Calculated properties

[r2SCAN+rVV10] amorphous SiO2 surface with an OH density of 4.1 nm⁻², reaction SiMe2(nBu)(NMe2) → SiC8H21N(H)* (in which the surface's O-H bond parts, with what it took from the surface in brackets; SiMe2(nBu)(NMe2) = butyl(dimethylamino)dimethylsilane), 1.45 nm² cell (remark: not checked against measurements; one patch of a glass that a learned potential made; the slab has a lower form): final-state energy with products adsorbed, relative to reactants at infinite separation = -1.52 eV
[ωB97M-V//r2SCAN+rVV10] bare a-HfO2, tetrakis(ethylmethylamido)hafnium adsorbed, 1.19 nm² cell (remark: not checked against measurements; crowded by its periodic images; one patch of a glass that a learned potential made; the adsorbed molecule has a nearly broken bond): non-dissociative adsorption energy (negative if bound) = -3.98 eV
[rev-vdW-DF2] (2×1) reconstruction of clean Si(001), band of the antisymmetric deformation of GeH3 bonded to Ge (2 modes per cell) at the reacting site after the step GeH4(g) → GeH3* + H* (at neighbouring atoms of two dimers in one row (bare Ge and bare Ge)), 2.4 nm² cell (remark: not checked against measurements; the product may have lower forms): infrared intensity per cell for polarization perpendicular to the surface = 0.7 km/mol
[rev-vdW-DF2//r2SCAN+rVV10] amorphous Si3N4 surface with 4.3 NH2 nm⁻² and 4.3 NH nm⁻², reaction N-[C4H8O]* + HfI4 → N-HfI3* + [C4H8O]I* at a full inhibitor layer of butanal (bound by butanal → C4H8O*; 0.9 per nm²), 1.16 nm² cell (remark: not checked against measurements; its edge-sharing tetrahedra may be unusually reactive; one patch of a glass that a learned potential made; the slab has a lower form): final-state energy with products adsorbed, relative to reactants at infinite separation = -1.40 eV
[LAK on r2SCAN geometries] a-InGaZnO4 (low density, 5.24 g/cc), O atom (bonded to 2 In and 2 Zn; 3.82 Å from the defect) at an O vacancy (charge 0; the missing O was bonded to 1 In, 1 Ga and 1 Zn; nearest metals Ga at 1.5 Å, In at 1.9 Å, Zn at 3.0 Å, Zn at 3.4 Å and Zn at 3.7 Å) (remark: such values missed their lab check; a learned potential made the glass): ¹⁷O quadrupolar coupling constant C_Q = 3.27 MHz
[ωB97X-D3(BJ)] gaseous SnOF, name: fluorooxotin: zero point energy (ZPE) = 0.083 eV
[DD-RSH-CAM] alpha-gallium oxide (space group R-3c), point defect K_i (remark: a lower state may be missing; this method missed its lab check): highest stable defect charge state = 1 e, lower end of the stable charge-state range = 0.00 e
[HSE06 ΔSCF on r2SCAN geometries] amorphous indium zinc oxide with an atomic In:Zn ratio of 2:1, O atom (of a hydroxyl; neighbours Zn at 2.00 Å (which has 4 O), In at 2.18 Å (6 O), In at 2.26 Å (6 O); H at 1.011 Å; 1.01 Å from the defect) at interstitial H (charge +1; as a hydroxyl; nearest metals Zn at 2.3 Å, In at 2.6 Å, In at 2.7 Å, In at 2.8 Å and In at 2.8 Å) (remark: a learned potential made the glass; without the cell's charged background, about 0.2 eV higher per unit of positive charge): XPS chemical shift ΔEb of the O 1s level relative to its mean in the defect-free film = 1.27 eV
[DD-RSH-CAM (Thomas-Fermi range)] a-In-Ga-Zn-O with an In:Ga:Zn atomic ratio of 3:1:1 (remark: a learned potential made the glass; this method's gaps are too wide, to judge by measurements; larger cells give narrower gaps): computed Eg (incl. band tails) = 3.78 eV
[r²SCAN] SiC (space group F-43m), Zr on Si's site at the antiphase boundary on (110), after sliding sideways from the ideal structure, charge 0: nearest-neighbour distance of Zr at the site closest to the fault plane = 2.09 Å, shortest bond length of Zr in the bulk-like region away from the fault = 2.107 Å, defect relaxation volume away from the fault, in the bulk-like region = 10.8 Å³
[r²SCAN] Ir (iridium) (space group Fm-3m), in shear on (111) along [-1-12], other stresses relaxed: normal strain εn across the shear plane at γ = 1.4% = 0.0 %, normal strain εn across the shear plane at γ = 3.5% = 0.1 %, normal strain εn across the shear plane at γ = 7% = 0.4 %, normal strain εn across the shear plane at γ = 10.5% = 1.0 %, normal strain εn across the shear plane at γ = 14% = 1.8 %
[r2SCAN+rVV10//rev-vdW-DF2] RuO(OH) adsorbed on Ru(10-11) (remark: the same calculation in rev-vdW-DF2 missed its lab check): formation energy referenced to solid Ru and gas-phase H2O and H2 = -0.68 eV
[r2SCAN+rVV10] wurtzite GaN doped with 33.3% In on the cation sites, (0001) film at -1% biaxial strain, one quasi-random Ga32In16N48 cell: average Born dynamical charge of Ga transverse to the c axis = 2.67 e, mean BEC of Ga along c = 2.82 e, average Born dynamical charge of In transverse to the c axis = 2.78 e, mean BEC of In along c = 2.95 e, average Born dynamical charge of N transverse to the c axis = -2.71 e, mean BEC of N along c = -2.86 e
[HSE] Pb2ZrTiO6 (PZT 50/50) (space group R3m), point defect W_Zr: ZPL energy for hole capture by the +1 charge state = 3.00 eV, lattice reorganization energy λ (h⁺ capture, initial q = +1) = 1.05 eV, mean phonon energy ħω for hole capture at q = +1 = 75 meV, classical activation barrier to radiationless hole capture at a centre of charge +1 = 0.91 eV, photoluminescence peak energy for radiative recombination of a valence-band hole with the defect in charge state +1 = 1.95 eV, photoluminescence linewidth at 300 K for recombination of a valence-band hole with the defect in charge state +1 = 0.70 eV
[HSE06 on r2SCAN geometries] amorphous indium gallium zinc oxide with an atomic ratio of In:Ga:Zn = 10:1:1, Ga atom (bonded to 4 O; 3.67 Å from the defect) at an O vacancy holding one H (charge +1; as H on metal; the missing O was bonded to 3 In; nearest metals In at 1.8 Å, In at 2.2 Å, In at 2.3 Å, In at 3.2 Å and In at 3.6 Å) (remark: such values missed their lab check; a learned potential made the glass): ⁷¹Ga NMR quadrupolar coupling parameter C_Q = -11.5 MHz
[optB88-vdW//rev-vdW-DF2] the reaction CH3NCH2* → CH2NCH2* + H* on Si-terminated PtSi(011) (axes b < a < c) (remark: not checked against measurements): reaction energy E_rxn, non-interacting separate adsorbates = 0.39 eV